At the MN12-SX level, monoclinic LiSeAsS (Cm) shows a calculated smallest direct gap of 1.045 eV, a hole mass (harmonic mean over directions) of 0.110 m_e and a median energy of the optical transitions of 1.691 eV.